Computed values

[r2SCAN+rVV10] Ba₆N₃IBr₂ (space group P3̄m1): V_zz at the I nucleus = 14.5 ×10²¹ V/m², (V_xx − V_yy)/V_zz at the I site = 0.00, magnitude of e²qQ/h at the I site = 242 MHz, frequency of the uppermost I NQR line = 72.5 MHz, V_zz at the Br nucleus = 4.54 ×10²¹ V/m², (V_xx − V_yy)/V_zz at the Br site = 0.00
[r²SCAN] Na₂VO₂(PO₄) (space group P2₁/c): V_zz at the V nucleus = -6.53 ×10²¹ V/m², (V_xx − V_yy)/V_zz at the V site = 0.55, magnitude of e²qQ/h at the V site = 8.21 MHz, frequency of the uppermost V NQR line = 1.70 MHz, V_zz at the P nucleus = -3.22 ×10²¹ V/m², (V_xx − V_yy)/V_zz at the P site = 0.55
[r²SCAN] NdBiO₄ (space group P2/c): V_zz at the Bi nucleus = -20.9 ×10²¹ V/m², (V_xx − V_yy)/V_zz at the Bi site = 0.17, magnitude of e²qQ/h at the Bi site = 213 MHz, frequency of the uppermost Bi NQR line = 35.5 MHz
[r2SCAN+U] Sr2La6Cu7FeO20 (space group Pm): V_zz at the Fe nucleus = -1.76 ×10²¹ V/m², (V_xx − V_yy)/V_zz at the Fe site = 0.72
[r2SCAN+rVV10] C₆H₄N₂O₇U (space group P2₁2₁2₁): V_zz at the U nucleus = 112 ×10²¹ V/m², (V_xx − V_yy)/V_zz at the U site = 0.17
[r²SCAN] MgHf₂TiN₄ (space group Imma): V_zz at the Mg nucleus = -0.08 ×10²¹ V/m², (V_xx − V_yy)/V_zz at the Mg site = 0.38, magnitude of e²qQ/h at the Mg site = 0.393 MHz, frequency of the uppermost Mg NQR line = 0.115 MHz, V_zz at the Ti nucleus = 0.81 ×10²¹ V/m², (V_xx − V_yy)/V_zz at the Ti site = 0.12
[r²SCAN] KBa₂Al₂F₁₁ (space group I4/mmm): V_zz at the K nucleus = -0.46 ×10²¹ V/m², (V_xx − V_yy)/V_zz at the K site = 0.00, magnitude of e²qQ/h at the K site = 0.673 MHz, frequency of the uppermost K NQR line = 0.337 MHz, V_zz at the Ba nucleus = -3.53 ×10²¹ V/m², (V_xx − V_yy)/V_zz at the Ba site = 0.00
[r²SCAN] Ag₃F (space group Pmm2): V_zz at the F nucleus = 4.43 ×10²¹ V/m², (V_xx − V_yy)/V_zz at the F site = 0.92
[r2SCAN+rVV10] Ga₂Te₂Se (space group Cc): V_zz at the Se nucleus = -19.4 ×10²¹ V/m², (V_xx − V_yy)/V_zz at the Se site = 0.25
[r2SCAN+rVV10] CIPS (CIPS): V_zz at the Cu nucleus = 5.42 ×10²¹ V/m², (V_xx − V_yy)/V_zz at the Cu site = 0.03, magnitude of e²qQ/h at the Cu site = 28.8 MHz, frequency of the uppermost Cu NQR line = 14.4 MHz, V_zz at the In nucleus = -0.97 ×10²¹ V/m², (V_xx − V_yy)/V_zz at the In site = 0.77
[r²SCAN] CuCoCr₄S₈ (space group F4̄3m): V_zz at the Cu nucleus = 0.00 ×10²¹ V/m², V_zz at the Co nucleus = 0.00 ×10²¹ V/m², V_zz at the Cr nucleus = -0.43 ×10²¹ V/m², (V_xx − V_yy)/V_zz at the Cr site = 0.00, magnitude of e²qQ/h at the Cr site = 1.55 MHz, frequency of the uppermost Cr NQR line = 0.776 MHz
[r²SCAN] Sc2WRu5B2 (space group P4/mbm): V_zz at the B nucleus = 0.06 ×10²¹ V/m², (V_xx − V_yy)/V_zz at the B site = 0.13, magnitude of e²qQ/h at the B site = 0.061 MHz, frequency of the uppermost B NQR line = 0.030 MHz
[r²SCAN] AuInGa (space group P4/nmm): V_zz at the In nucleus = 0.11 ×10²¹ V/m², (V_xx − V_yy)/V_zz at the In site = 0.00, magnitude of e²qQ/h at the In site = 2.00 MHz, frequency of the uppermost In NQR line = 0.334 MHz, V_zz at the Ga nucleus = 0.28 ×10²¹ V/m², (V_xx − V_yy)/V_zz at the Ga site = 0.00
[r²SCAN] Na₅Pr₄Si₄O₁₆F (space group I4̄): V_zz at the Si nucleus = 0.99 ×10²¹ V/m², (V_xx − V_yy)/V_zz at the Si site = 0.32, V_zz at the F nucleus = -2.87 ×10²¹ V/m², (V_xx − V_yy)/V_zz at the F site = 0.00
[r²SCAN] MgTi₂FeIr₂Al₂ (space group P4̄m2): V_zz at the Mg nucleus = 0.19 ×10²¹ V/m², (V_xx − V_yy)/V_zz at the Mg site = 0.00, magnitude of e²qQ/h at the Mg site = 0.904 MHz, frequency of the uppermost Mg NQR line = 0.271 MHz, V_zz at the Ti nucleus = -1.61 ×10²¹ V/m², (V_xx − V_yy)/V_zz at the Ti site = 0.79
[r2SCAN+rVV10] MgAs₂S₄ (space group C2/m): V_zz at the Mg nucleus = 1.09 ×10²¹ V/m², (V_xx − V_yy)/V_zz at the Mg site = 0.23, magnitude of e²qQ/h at the Mg site = 5.23 MHz, frequency of the uppermost Mg NQR line = 1.55 MHz, V_zz at the As nucleus = -18.4 ×10²¹ V/m², (V_xx − V_yy)/V_zz at the As site = 0.23